Calculated properties

- H-passivated Si(100)-(2×1), each dimer atom bonded to one H, reaction Si-H* + SiPh(OMe)3 → Si-SiPh(OMe)2* + MeOH (ligand exchange on a hydrogen-ended surface), in-plane supercell area 1.18 nm²: rev-vdW-DF2//r2SCAN+rVV10 (remark: not checked against measurements) activation energy from the adsorbed state 1.79 eV, ETS − E(separated reactants) 1.27 eV, reverse activation barrier measured from the adsorbed final state 1.09 eV, effective energy barrier including the desorption step (largest climb from any state to any later state) 1.79 eV
- Al substituting for one Rh atom 0.7 Å beneath the stepped Rh(211) surface: BEEF-vdW on rescaled rev-vdW-DF2 geometries (remark: the same calculation in rev-vdW-DF2 missed its lab check on pure metals) ΔE_sub (Al from Al(s), Rh to Rh(s)) -2.20 eV, segregation energy ΔE_seg referenced to a like site 4.5 Å beneath the surface (negative values favour this site) -0.49 eV
- P substituting for Al at the Σ5 (310)[001] symmetric tilt grain boundary in L1_2-Al3Sc, solute concentration at the boundary of 1 atom/1.06 nm²: r2SCAN (remark: not checked against measurements) solute-induced change in the work of separation per solute atom in the Rice-Wang model, lowest-energy site on either fracture surface (negative = embrittling) -0.74 eV, change in work of separation per area, solute in the most favourable surface site on either side of the fracture -0.11 J m⁻², segregation energy at the free surface for the solute in its preferred site on either fracture surface, zero at a substitutional site in bulk Al3Sc (negative = segregates) -1.82 eV
- initially clean α-Al2O3(0001) surface after adsorption of 2.9 HBr molecules per nm², 1.37 nm² slab cell: RPBE//r2SCAN+rVV10 modification-induced vacuum level shift, measured against the potential deep inside the slab 1.94 eV
- single-layer WSe2 with an amorphous HfO2 overlayer, Se vacancy (charge 0; 1.6 Å into the monolayer WSe2 from the interface; nearest its centre are W at 2.5 Å, W at 2.5 Å and W at 2.6 Å) in a stack: PBEsol on HSE06+D3(BJ) geometries (remark: atoms' shifts narrowly missed their lab check; one small model of the interface) mean initial-state W 4f core-electron binding energy shift (ΔCEBE) induced by the defect on 2 atoms lying 2.5 Å from its centre 0.03 eV, defect-induced W 4f core-level binding-energy shift without final-state effects, for an individual atom 2.6 Å from the defect centre 0.01 eV, mean initial-state Se 3d core-electron binding energy shift (ΔCEBE) induced by the defect on 2 atoms lying 3.1 Å from its centre 0.01 eV, mean initial-state Se 3d core-electron binding energy shift (ΔCEBE) induced by the defect on 2 atoms lying 3.2 Å from its centre 0.00 eV, mean initial-state Se 3d core-electron binding energy shift (ΔCEBE) induced by the defect on 2 atoms lying 3.3 Å from its centre 0.00 eV, defect-induced Se 3d core-level binding-energy shift without final-state effects, for an individual atom 3.5 Å from the defect centre -0.07 eV
- a-InGaZnO (In:Ga:Zn = 2:1:1), In atom (bonded to 5 O; to 6 O without the defect; 2.13 Å from the defect) at an O vacancy (charge 0; the missing O was bonded to 3 In and 1 Zn; nearest metals Zn at 1.7 Å, In at 2.1 Å, In at 2.1 Å, In at 2.6 Å and In at 3.5 Å): LAK on r2SCAN geometries (remark: such values missed their lab check, which had only other elements; a learned potential made the glass) nuclear quadrupole interaction constant C_Q(¹¹⁵In) -212 MHz
- indium gallium zinc oxide (P2/m), Si_Ga–F_i center, Ga and Zn ordered in rows, charge +1, spin 1/2, about C1 symmetry, nucleus: In with 6 O at 2.15 to 2.25 Å, 4.93 Å from the atom with the most spin: PBEsol on HSE06 geometries (remark: a lower, rearranged state exists; the isotropic part lacks core polarization) Fermi contact hyperfine parameter a of ¹¹⁵In -9.57 MHz, anisotropic ¹¹⁵In hyperfine interaction constant b (A∥ = a + 2b) -0.22 MHz
- ZrO2 (polar orthorhombic, Pca2_1) co-doped with Y on 12.5% and Ge on 6.25% of cation sites, with charge-compensating vacancies on 3.12% of the O sublattice, relaxed lattice parameters and positions (zero stress), one Zr26Y4Ge2O62 SQS, no configurational averaging: PBEsol (remark: not checked against measurements) ε∞ (mean) 5.24
- fcc Al symmetric tilt Σ5 (310)/[001] GB with Cu solute, segregation site: most compressed Al, boundary area per solute atom = 1.01 nm²: r2SCAN (remark: this method missed its lab check) E_seg relative to a substitutional site in bulk Al (negative if bound) 0.03 eV
- Y–Tl pair (neutral atoms, isolated), energetically most favorable electronic state identified: scalar-relativistic r2SCAN HOMO level at 0.35 Å separation -3.04 eV, HOMO level at 0.4 Å separation -2.44 eV, HOMO level at 0.45 Å separation -2.60 eV, HOMO level at 0.5 Å separation -3.06 eV, HOMO level at 0.6 Å separation -3.40 eV, HOMO level at 0.7 Å separation -3.64 eV
- the Ta-terminated rock-salt TaN(111) / fcc Al(111) junction, listed from the bottom up, matched at 13:16 surface cells, strained by up to 0.4%, each crystal's close-packed rows turned from the last one's by 14°: r2SCAN + Landauer transport (remark: this method missed its lab check on sharp joins of pure metals; an idealized interface; may not be converged) resistance–area product (RA) 1.45 fΩ m², average interface reflection coefficient for electrons coming from the TaN below 71.5 %, mean electron reflection probability for incidence from the upper Al 66.4 %, Landauer–Büttiker conductance per unit area 0.4761 ×10¹⁵ S/m²
- outward B diffusion at Ta(110), from the preferred subsurface site in the top 2.15 Å to the preferred adsorption site, at 1.6 B atoms per nm²: r2SCAN+rVV10 + harmonic transition-state theory on rescaled rev-vdW-DF2 geometries and vibrations (remark: not checked against measurements) log₁₀(k/s⁻¹) at 200 °C 2.0, log₁₀(k/s⁻¹) at 300 °C 3.9, log₁₀(k/s⁻¹) at 400 °C 5.3